Relaxed structures from a DFT study of N2 adsorbed on Rh(100)

They can include metastable forms and reference structures, such as a clean host or a free molecule. Learned potentials proposed many of the starting structures, and made any amorphous part.

A slab (N2Rh80), relaxed in rev-vdW-DF2 with the first 48 atoms held:
82
Lattice="10.7803 0 0 0 10.7803 0 0 0 25" pbc="T T F"
Rh 0 0 6
Rh 2.695 0 6
Rh 5.39 0 6
Rh 8.085 0 6
Rh 0 2.695 6
Rh 2.695 2.695 6
Rh 5.39 2.695 6
Rh 8.085 2.695 6
Rh 0 5.39 6
Rh 2.695 5.39 6
Rh 5.39 5.39 6
Rh 8.085 5.39 6
Rh 0 8.085 6
Rh 2.695 8.085 6
Rh 5.39 8.085 6
Rh 8.085 8.085 6
Rh 1.347 1.347 7.906
Rh 4.043 1.347 7.906
Rh 6.738 1.347 7.906
Rh 9.433 1.347 7.906
Rh 1.347 4.043 7.906
Rh 4.043 4.043 7.906
Rh 6.738 4.043 7.906
Rh 9.433 4.043 7.906
Rh 1.347 6.738 7.906
Rh 4.043 6.738 7.906
Rh 6.738 6.738 7.906
Rh 9.433 6.738 7.906
Rh 1.347 9.433 7.906
Rh 4.043 9.433 7.906
Rh 6.738 9.433 7.906
Rh 9.433 9.433 7.906
Rh 0 0 9.811
Rh 2.695 0 9.811
Rh 5.39 0 9.811
Rh 8.085 0 9.811
Rh 0 2.695 9.811
Rh 2.695 2.695 9.811
Rh 5.39 2.695 9.811
Rh 8.085 2.695 9.811
Rh 0 5.39 9.811
Rh 2.695 5.39 9.811
Rh 5.39 5.39 9.811
Rh 8.085 5.39 9.811
Rh 0 8.085 9.811
Rh 2.695 8.085 9.811
Rh 5.39 8.085 9.811
Rh 8.085 8.085 9.811
Rh 6.737 1.34 11.731
Rh 1.347 1.35 11.73
Rh 4.046 1.353 11.729
Rh 9.429 1.352 11.728
Rh 1.348 4.043 11.733
Rh 4.05 4.043 11.741
Rh 6.737 4.043 11.742
Rh 9.426 4.043 11.741
Rh 1.347 6.735 11.73
Rh 4.046 6.733 11.729
Rh 6.737 6.745 11.731
Rh 9.429 6.733 11.728
Rh 1.347 9.433 11.722
Rh 4.037 9.433 11.72
Rh 6.737 9.433 11.723
Rh 9.437 9.433 11.72
Rh 5.384 8.105 13.548
Rh 8.094 8.104 13.548
Rh 5.384 10.761 13.548
Rh 8.094 10.761 13.548
Rh 0.009 2.688 13.551
Rh 2.688 2.687 13.55
Rh 0.009 5.398 13.55
Rh 2.688 5.398 13.55
Rh 0.001 8.087 13.551
Rh 2.697 8.088 13.551
Rh 0.001 10.778 13.551
Rh 2.696 10.778 13.551
Rh 5.34 2.652 13.66
Rh 8.135 2.653 13.657
Rh 5.34 5.433 13.66
Rh 8.135 5.432 13.657
N 6.738 3.423 14.9
N 6.738 4.662 14.9

A slab (N2Rh80), relaxed in rev-vdW-DF2 with the first 48 atoms held:
82
Lattice="10.7803 0 0 0 10.7803 0 0 0 25" pbc="T T F"
Rh 0 0 6
Rh 2.695 0 6
Rh 5.39 0 6
Rh 8.085 0 6
Rh 0 2.695 6
Rh 2.695 2.695 6
Rh 5.39 2.695 6
Rh 8.085 2.695 6
Rh 0 5.39 6
Rh 2.695 5.39 6
Rh 5.39 5.39 6
Rh 8.085 5.39 6
Rh 0 8.085 6
Rh 2.695 8.085 6
Rh 5.39 8.085 6
Rh 8.085 8.085 6
Rh 1.347 1.347 7.906
Rh 4.043 1.347 7.906
Rh 6.738 1.347 7.906
Rh 9.433 1.347 7.906
Rh 1.347 4.043 7.906
Rh 4.043 4.043 7.906
Rh 6.738 4.043 7.906
Rh 9.433 4.043 7.906
Rh 1.347 6.738 7.906
Rh 4.043 6.738 7.906
Rh 6.738 6.738 7.906
Rh 9.433 6.738 7.906
Rh 1.347 9.433 7.906
Rh 4.043 9.433 7.906
Rh 6.738 9.433 7.906
Rh 9.433 9.433 7.906
Rh 0 0 9.811
Rh 2.695 0 9.811
Rh 5.39 0 9.811
Rh 8.085 0 9.811
Rh 0 2.695 9.811
Rh 2.695 2.695 9.811
Rh 5.39 2.695 9.811
Rh 8.085 2.695 9.811
Rh 0 5.39 9.811
Rh 2.695 5.39 9.811
Rh 5.39 5.39 9.811
Rh 8.085 5.39 9.811
Rh 0 8.085 9.811
Rh 2.695 8.085 9.811
Rh 5.39 8.085 9.811
Rh 8.085 8.085 9.811
Rh 1.348 1.347 11.73
Rh 4.042 1.347 11.73
Rh 6.738 1.352 11.731
Rh 9.433 1.352 11.731
Rh 1.343 4.043 11.731
Rh 4.047 4.043 11.731
Rh 6.744 4.049 11.745
Rh 9.426 4.049 11.745
Rh 1.343 6.738 11.731
Rh 4.047 6.738 11.731
Rh 6.744 6.731 11.745
Rh 9.426 6.731 11.745
Rh 1.348 9.433 11.73
Rh 4.042 9.433 11.73
Rh 6.738 9.429 11.731
Rh 9.433 9.429 11.731
Rh 8.085 0 13.548
Rh 2.695 5.39 13.548
Rh 2.695 0 13.555
Rh 5.391 0 13.555
Rh 10.779 0 13.555
Rh 0.003 2.692 13.555
Rh 2.695 2.696 13.555
Rh 5.387 2.692 13.555
Rh 8.085 2.678 13.552
Rh 0.017 5.39 13.552
Rh 5.373 5.39 13.552
Rh 0.003 8.088 13.555
Rh 2.695 8.084 13.555
Rh 5.387 8.089 13.555
Rh 8.085 8.102 13.552
Rh 8.085 5.39 13.722
N 8.084 5.389 15.656
N 8.084 5.388 16.774

A slab (N2Rh80), relaxed in rev-vdW-DF2 with the first 48 atoms held:
82
Lattice="10.7803 0 0 0 10.7803 0 0 0 25" pbc="T T F"
Rh 0 0 6
Rh 2.695 0 6
Rh 5.39 0 6
Rh 8.085 0 6
Rh 0 2.695 6
Rh 2.695 2.695 6
Rh 5.39 2.695 6
Rh 8.085 2.695 6
Rh 0 5.39 6
Rh 2.695 5.39 6
Rh 5.39 5.39 6
Rh 8.085 5.39 6
Rh 0 8.085 6
Rh 2.695 8.085 6
Rh 5.39 8.085 6
Rh 8.085 8.085 6
Rh 1.347 1.347 7.906
Rh 4.043 1.347 7.906
Rh 6.738 1.347 7.906
Rh 9.433 1.347 7.906
Rh 1.347 4.043 7.906
Rh 4.043 4.043 7.906
Rh 6.738 4.043 7.906
Rh 9.433 4.043 7.906
Rh 1.347 6.738 7.906
Rh 4.043 6.738 7.906
Rh 6.738 6.738 7.906
Rh 9.433 6.738 7.906
Rh 1.347 9.433 7.906
Rh 4.043 9.433 7.906
Rh 6.738 9.433 7.906
Rh 9.433 9.433 7.906
Rh 0 0 9.811
Rh 2.695 0 9.811
Rh 5.39 0 9.811
Rh 8.085 0 9.811
Rh 0 2.695 9.811
Rh 2.695 2.695 9.811
Rh 5.39 2.695 9.811
Rh 8.085 2.695 9.811
Rh 0 5.39 9.811
Rh 2.695 5.39 9.811
Rh 5.39 5.39 9.811
Rh 8.085 5.39 9.811
Rh 0 8.085 9.811
Rh 2.695 8.085 9.811
Rh 5.39 8.085 9.811
Rh 8.085 8.085 9.811
Rh 6.738 1.347 11.73
Rh 9.432 1.347 11.73
Rh 1.348 1.352 11.731
Rh 4.043 1.352 11.731
Rh 1.354 4.049 11.745
Rh 4.036 4.049 11.745
Rh 6.734 4.043 11.731
Rh 9.437 4.043 11.731
Rh 1.354 6.731 11.745
Rh 4.036 6.731 11.745
Rh 6.734 6.737 11.731
Rh 9.437 6.738 11.731
Rh 1.348 9.429 11.731
Rh 4.043 9.429 11.731
Rh 6.738 9.433 11.729
Rh 9.432 9.433 11.73
Rh 2.695 0 13.548
Rh 8.085 5.39 13.548
Rh 0.001 0 13.555
Rh 5.389 0 13.555
Rh 8.085 0 13.555
Rh 2.695 2.678 13.552
Rh 5.394 2.692 13.555
Rh 8.085 2.696 13.555
Rh 10.777 2.692 13.555
Rh 5.408 5.39 13.552
Rh 10.763 5.39 13.552
Rh 2.695 8.103 13.552
Rh 5.394 8.088 13.555
Rh 8.085 8.084 13.555
Rh 10.777 8.088 13.555
Rh 2.695 5.39 13.723
N 2.705 5.399 15.657
N 2.712 5.406 16.775

A slab (N2Rh80), relaxed in rev-vdW-DF2 with the first 48 atoms held:
82
Lattice="10.7803 0 0 0 10.7803 0 0 0 25" pbc="T T F"
Rh 0 0 6
Rh 2.695 0 6
Rh 5.39 0 6
Rh 8.085 0 6
Rh 0 2.695 6
Rh 2.695 2.695 6
Rh 5.39 2.695 6
Rh 8.085 2.695 6
Rh 0 5.39 6
Rh 2.695 5.39 6
Rh 5.39 5.39 6
Rh 8.085 5.39 6
Rh 0 8.085 6
Rh 2.695 8.085 6
Rh 5.39 8.085 6
Rh 8.085 8.085 6
Rh 1.347 1.347 7.906
Rh 4.043 1.347 7.906
Rh 6.738 1.347 7.906
Rh 9.433 1.347 7.906
Rh 1.347 4.043 7.906
Rh 4.043 4.043 7.906
Rh 6.738 4.043 7.906
Rh 9.433 4.043 7.906
Rh 1.347 6.738 7.906
Rh 4.043 6.738 7.906
Rh 6.738 6.738 7.906
Rh 9.433 6.738 7.906
Rh 1.347 9.433 7.906
Rh 4.043 9.433 7.906
Rh 6.738 9.433 7.906
Rh 9.433 9.433 7.906
Rh 0 0 9.811
Rh 2.695 0 9.811
Rh 5.39 0 9.811
Rh 8.085 0 9.811
Rh 0 2.695 9.811
Rh 2.695 2.695 9.811
Rh 5.39 2.695 9.811
Rh 8.085 2.695 9.811
Rh 0 5.39 9.811
Rh 2.695 5.39 9.811
Rh 5.39 5.39 9.811
Rh 8.085 5.39 9.811
Rh 0 8.085 9.811
Rh 2.695 8.085 9.811
Rh 5.39 8.085 9.811
Rh 8.085 8.085 9.811
Rh 1.347 1.347 11.731
Rh 4.04 1.349 11.728
Rh 6.738 1.345 11.725
Rh 9.435 1.35 11.728
Rh 1.347 4.044 11.733
Rh 4.046 4.046 11.739
Rh 6.737 4.038 11.738
Rh 9.429 4.046 11.74
Rh 1.347 6.737 11.733
Rh 4.046 6.734 11.739
Rh 6.737 6.743 11.738
Rh 9.429 6.734 11.74
Rh 1.347 9.433 11.731
Rh 4.04 9.431 11.728
Rh 6.738 9.436 11.725
Rh 9.435 9.431 11.728
Rh 2.697 0 13.554
Rh 5.389 0 13.55
Rh 8.086 0 13.55
Rh 10.779 0 13.554
Rh 0.001 2.695 13.555
Rh 2.694 2.695 13.555
Rh 5.386 2.672 13.552
Rh 8.089 2.672 13.551
Rh 0.012 5.39 13.559
Rh 2.684 5.39 13.559
Rh 5.381 5.39 13.618
Rh 8.093 5.39 13.619
Rh 0.002 8.085 13.555
Rh 2.694 8.085 13.555
Rh 5.386 8.109 13.552
Rh 8.089 8.109 13.551
N 6.748 5.395 15.258
N 6.738 5.398 16.389

A slab (N2Rh80), relaxed in rev-vdW-DF2 with the first 48 atoms held:
82
Lattice="10.7803 0 0 0 10.7803 0 0 0 25" pbc="T T F"
Rh 0 0 6
Rh 2.695 0 6
Rh 5.39 0 6
Rh 8.085 0 6
Rh 0 2.695 6
Rh 2.695 2.695 6
Rh 5.39 2.695 6
Rh 8.085 2.695 6
Rh 0 5.39 6
Rh 2.695 5.39 6
Rh 5.39 5.39 6
Rh 8.085 5.39 6
Rh 0 8.085 6
Rh 2.695 8.085 6
Rh 5.39 8.085 6
Rh 8.085 8.085 6
Rh 1.347 1.347 7.906
Rh 4.043 1.347 7.906
Rh 6.738 1.347 7.906
Rh 9.433 1.347 7.906
Rh 1.347 4.043 7.906
Rh 4.043 4.043 7.906
Rh 6.738 4.043 7.906
Rh 9.433 4.043 7.906
Rh 1.347 6.738 7.906
Rh 4.043 6.738 7.906
Rh 6.738 6.738 7.906
Rh 9.433 6.738 7.906
Rh 1.347 9.433 7.906
Rh 4.043 9.433 7.906
Rh 6.738 9.433 7.906
Rh 9.433 9.433 7.906
Rh 0 0 9.811
Rh 2.695 0 9.811
Rh 5.39 0 9.811
Rh 8.085 0 9.811
Rh 0 2.695 9.811
Rh 2.695 2.695 9.811
Rh 5.39 2.695 9.811
Rh 8.085 2.695 9.811
Rh 0 5.39 9.811
Rh 2.695 5.39 9.811
Rh 5.39 5.39 9.811
Rh 8.085 5.39 9.811
Rh 0 8.085 9.811
Rh 2.695 8.085 9.811
Rh 5.39 8.085 9.811
Rh 8.085 8.085 9.811
Rh 1.347 1.346 11.727
Rh 4.046 1.349 11.735
Rh 9.429 1.349 11.734
Rh 1.348 4.044 11.727
Rh 4.046 4.041 11.735
Rh 9.429 4.041 11.734
Rh 1.347 6.74 11.729
Rh 4.042 6.737 11.728
Rh 6.738 6.736 11.727
Rh 9.434 6.737 11.728
Rh 1.347 9.431 11.729
Rh 4.042 9.434 11.728
Rh 6.738 9.434 11.727
Rh 9.434 9.434 11.728
Rh 6.738 1.351 11.754
Rh 6.738 4.039 11.755
Rh 0.002 0.002 13.553
Rh 2.693 0.002 13.553
Rh 0.02 2.695 13.552
Rh 2.675 2.695 13.552
Rh 5.348 2.695 13.648
Rh 8.128 2.695 13.649
Rh 0.002 5.388 13.553
Rh 2.693 5.388 13.553
Rh 5.384 5.412 13.553
Rh 8.091 5.412 13.553
Rh 2.696 8.085 13.555
Rh 5.388 8.085 13.55
Rh 8.087 8.085 13.55
Rh 10.779 8.085 13.555
Rh 5.384 10.758 13.553
Rh 8.091 10.758 13.553
N 6.16 2.696 15.565
N 7.314 2.696 15.563
